Ti<sub>3</sub>AlC(001)/monoclinic HfO<sub>2</sub>(001)/Ti<sub>3</sub>AlC(001), O atom (bonded to 4 Hf at 2.11 to 2.37 Å; 3.7 Å from the defect's centre; 4.3 Å into the monoclinic HfO2(001) from the electrode's outer plane) at H on O's site (1.6 Å into the monoclinic HfO2(001) from the electrode's outer plane) in a stack / PBEsol ΔSCF on r2SCAN geometries (remark: atoms' shifts narrowly missed their lab check; one small model of the interface; the stack's own moments are left out; the shift's zero is unsure by a few tenths of an eV) / O 1s core-level binding-energy shift ΔE<sub>B</sub> from the mean peak position 3 to 5.5 Å from the metal in monoclinic HfO<sub>2</sub>(001) with the defect absent -0.01 eV / O 1s binding-energy shift excluding final-state screening, referenced to the average 3 to 5.5 Å from the metal in monoclinic HfO<sub>2</sub>(001) without the defect 0.08 eV / total minus initial-state O 1s binding-energy shift, both referenced to the average 3–5.5 Å from the metal in monoclinic HfO<sub>2</sub>(001) without the defect -0.09 eV
a-Ga<sub>2</sub>O<sub>3</sub>, O atom (neighbours Ga at 1.84 Å (which has 4 O), Ga at 1.87 Å (4 O), Ga at 1.94 Å (4 O)), defect-free, melt-quenched sample 7 / r2SCAN ΔSCF (remark: not checked against measurements; a learned potential made the glass) / ΔBE(O 1s) relative to the O mean in the defect-free film 0.79 eV
amorphous In-Ga-Zn oxide (In:Ga:Zn = 3:1:2), O atom (of those within 4 Å) whose 1s level changes most at an O vacancy holding one H (charge +1) / HSE06 ΔSCF on r2SCAN geometries (remark: not checked against measurements; a learned potential made the glass; without the cell's charged background, about 0.2 eV higher per unit of positive charge; some sites aren't minima in HSE06; some sites include a lasting rearrangement of the glass) / average O 1s chemical shift from the mean oxygen binding energy in the defect-free film (21 sites) 0.01 eV / E<sub>b</sub>(O 1s, lowest of 21 sites) − E<sub>b</sub>(O 1s, defect-free film mean) -0.87 eV / shift in O 1s core-electron binding energy (ΔCEBE) from the O average of the film without defects, maximum of 21 sites 0.75 eV
amorphous SiO2 on amorphous InGaZnO4, O atom (bonded to 1 N at 1.26 Å and 1 Zn at 2.10 Å with an angle of 108°; bonded to the added N; 1.7 Å into the amorphous InGaZnO4 from the interface) at an O vacancy with added N (charge +5; 0.9 Å into the amorphous InGaZnO4 from the interface) in a stack / HSE06 ΔSCF (remark: atoms' shifts narrowly missed their lab check; one small model of the interface; includes a wider rearrangement of the stack; an unsure alignment; atoms move off their sites) / O 1s core-level shift relative to the same atom in the defect-free structure 3.22 eV
HfO<sub>2</sub> on InGaZn<sub>4</sub>O<sub>7</sub> (both amorphous), O atom (bonded to 1 H at 0.98 Å, 1 Zn at 1.95 Å and 1 Hf at 2.15 Å; bonded to the added H; 0.2 Å into the amorphous HfO2 from the interface) at an O vacancy with added H (charge +3; 1.0 Å into the amorphous HfO2 from the interface) in a stack / PBEsol ΔSCF on HSE06 geometries (remark: atoms' shifts narrowly missed their lab check; one small model of the interface; includes a wider rearrangement of the stack; atoms move off their sites; the passivant doesn't stay bonded at the defect) / O 1s XPS peak shift toward higher binding energy from the average position inside the amorphous HfO<sub>2</sub> before the defect is introduced 1.94 eV / initial-state (IS) core-level shift ΔE<sub>IS</sub> of O 1s, with the mean binding energy inside the defect-free amorphous HfO<sub>2</sub> taken as zero 1.45 eV / total minus initial-state O 1s BE shift, both measured from the mean line inside the amorphous HfO<sub>2</sub> with the defect absent 0.49 eV
bare AlN(10-10), O atom (in C4H10AlO; bonded to C and Al, and to Al of the surface) of reacted AlMe2(OiPr) (split into C4H10AlO (on Al and N) and CH3 (on Al)), coverage 0.59 per nm² / r2SCAN ΔSCF on r2SCAN+rVV10 geometries (remark: not checked against measurements; other products may be lower) / BE(O 1s) − BE(O 1s of O bonded to C and Al in AlMe2(OiPr) gas) 0.42 eV / initial-state part of the O 1s shift (relative to O bonded to C and Al in gaseous AlMe2(OiPr)) 1.80 eV / final-state (screening) part of the O 1s shift (relative to O bonded to C and Al in gaseous AlMe2(OiPr)) -1.38 eV
amorphous Ga-Zn mixed oxide with a molar Ga-to-Zn ratio of 2:1, O atom (of a hydroxyl; neighbours Zn at 1.85 Å (which has 4 O), Zn at 1.95 Å (3 O); H at 0.988 Å; 0.99 Å from the defect) at interstitial H (charge -1; as a hydroxyl; nearest metals Zn at 2.3 Å, Ga at 2.4 Å, Ga at 2.5 Å, Zn at 2.6 Å and Ga at 3.3 Å) / r2SCAN ΔSCF (remark: a learned potential made the glass; it may ionize in a larger cell; metals trap two of the electrons; without the cell's charged background, about 0.2 eV higher per unit of positive charge) / ΔBE(O 1s) relative to the O mean in the defect-free film -0.10 eV
amorphous In-Ga oxide (In:Ga = 3:1), O atom (neighbours Ga at 1.84 Å (which has 5 O), Ga at 2.01 Å (6 O), In at 2.14 Å (5 O), In at 2.33 Å (5 O); 2.84 Å from the defect) at an O vacancy holding one H (charge +1; as H on metal; the missing O was bonded to 4 In; nearest metals In at 2.2 Å, In at 2.4 Å, In at 2.6 Å, In at 2.7 Å and Ga at 2.9 Å) / LAK ΔSCF on r2SCAN geometries (remark: not checked against measurements; a learned potential made the glass; without the cell's charged background, about 0.2 eV higher per unit of positive charge) / ΔBE(O 1s) relative to the O mean in the defect-free film 0.50 eV
hexagonal La<sub>2</sub>O<sub>3</sub> [P-3m1], Sr–H complex (Sr<sub>La</sub>–H<sub>i</sub>), charge 0, atom: O with 3 La at 2.34 to 2.42 Å and 1 Sr at 2.44 Å, 2.4 Å from the defect / r2SCAN ΔSCF (remark: such values missed their lab check) / O 1s core-level shift relative to the same site in the perfect crystal -0.14 eV / O 1s XPS chemical shift vs. the mean of all oxygen sites in the defect-free crystal -0.01 eV / initial-state component of the oxygen 1s XPS chemical shift, referenced to the same crystallographic site in the defect-free host -0.17 eV / ΔE<sub>B</sub>(O 1s) due to final-state effects (vs. the same site in the pristine host) 0.03 eV
amorphous In-Zn oxide (In:Zn = 1:5), O atom (of those within 4 Å) whose 1s level changes most at an O vacancy (charge +2) / LAK ΔSCF on r2SCAN geometries (remark: not checked against measurements; a learned potential made the glass; without the cell's charged background, about 0.2 eV higher per unit of positive charge; some sites aren't minima in HSE06; some sites include a lasting rearrangement of the glass) / average O 1s chemical shift from the mean oxygen binding energy in the defect-free film (25 sites) 0.35 eV / E<sub>b</sub>(O 1s, lowest of 25 sites) − E<sub>b</sub>(O 1s, defect-free film mean) -0.68 eV / shift in O 1s core-electron binding energy (ΔCEBE) from the O average of the film without defects, maximum of 25 sites 0.90 eV / ΔE<sub>B</sub>(O 1s) averaged over the 3 sites with a first coordination shell of 2 In and 2 Zn, measured from the mean O value in the film without defects 0.16 eV / ΔE<sub>B</sub>(O 1s) averaged over the 11 sites with a first coordination shell of 1 In and 3 Zn, measured from the mean O value in the film without defects 0.36 eV / mean shift in O 1s core-electron binding energy (ΔCEBE) across the 9 sites whose first coordination shell is 4 Zn, measured from the O average in the defect-free film 0.37 eV
clean Cu(111) surface, O atom (bonded to P, and to Cu of the surface) of intact adsorbed BuPO3H2, θ = 0.67 nm⁻² / r2SCAN ΔSCF on r2SCAN+rVV10 geometries (remark: not checked against measurements) / core-level O 1s binding-energy shift (relative to O bonded to P in gaseous BuPO3H2, after adding the adsorbate-free surface's work function) -0.52 eV / initial-state part of the O 1s shift (relative to O bonded to P in gaseous BuPO3H2, after adding the adsorbate-free surface's work function) 1.95 eV / final-state (screening) part of the O 1s shift (relative to O bonded to P in gaseous BuPO3H2, after adding the adsorbate-free surface's work function) -2.47 eV
amorphous oxide with a metal composition of In:Ga:Zn = 2:3:1, O atom (neighbours Ga at 1.91 Å (which has 3 O), Ga at 1.99 Å (5 O), Zn at 2.02 Å (4 O), In at 2.29 Å (5 O); 2.67 Å from the defect) at an O vacancy holding one H (charge -1; as H on metal; the missing O was bonded to 2 In, 1 Ga and 1 Zn; nearest metals In at 2.1 Å, Zn at 2.1 Å, Ga at 2.3 Å, In at 2.9 Å and Ga at 3.4 Å) / LAK ΔSCF on r2SCAN geometries (remark: not checked against measurements; a learned potential made the glass; it may ionize in a larger cell; metals trap two of the electrons, and in HSE06 such forms are almost never as stable as charge +1; without the cell's charged background, about 0.2 eV higher per unit of positive charge) / ΔBE(O 1s) relative to the O mean in the defect-free film -0.26 eV
bixbyite In2O3 [Ia-3], Mo on In's site next to N on O's site, charge +2, on the In site with 6 O at 2.13 to 2.23 Å, atom: O with 1 Mo at 1.90 Å and 3 In at 2.30 to 2.42 Å, 1.9 Å from the defect / PBEsol ΔSCF on r2SCAN geometries (remark: such values missed their lab check) / O 1s core-level shift relative to the perfect crystal 1.22 eV
Si(001)/SiO<sub>2</sub>/HfO<sub>2</sub> stack, O atom (bonded to 1 Si at 1.66 Å and 2 Hf at 2.14 to 2.44 Å; 1.7 Å from the defect's centre; 0.4 Å into the amorphous HfO2 from the SiO2/HfO2 interface nearest the channel's upper face) at an O vacancy (charge 0; 0.1 Å into the amorphous HfO2 from the SiO2/HfO2 interface nearest the channel's upper face) in a stack / r2SCAN ΔSCF on HSE06 geometries (remark: atoms' shifts narrowly missed their lab check; one small model of the interface; includes a wider rearrangement of the stack; atoms move off their sites; a final state kept from drawing electrons into an empty level; includes this model's interface dipole) / O 1s binding energy shift with respect to the average peak position within the amorphous SiO<sub>2</sub> on top of the channel without the defect -1.14 eV
α-cristobalite SiO2(101) with 4.9 single silanols per nm², O atom (in C4H12NO3Si; bonded to 2 O; accepting an H bond from O) of the adsorbed product of the step O-SiH2(NEt2)* + O3 → O-SiH2(NEtCHMe-OOOH)* (earlier: SiH2(NEt2)2 binds at O-H and loses NEt2 as HNEt2), coverage 0.61 per nm² / HSE06 ΔSCF on r2SCAN+rVV10 geometries (remark: not checked against measurements; the product may have lower forms; less sure, as electrons probably drifted into a level that the hole pulls down) / O 1s CLS vs. O bonded to 2 O in gas-phase O<sub>3</sub> -6.68 eV
amorphous In-Ga oxide (In:Ga = 1:2), O atom (neighbours Ga at 1.93 Å (which has 5 O), Ga at 2.04 Å (5 O), In at 2.28 Å (6 O), In at 2.32 Å (6 O)), defect-free, quenched sample 4 / LAK ΔSCF on r2SCAN geometries (remark: not checked against measurements; a learned potential made the glass) / ΔBE(O 1s) relative to the O mean in the defect-free film 0.41 eV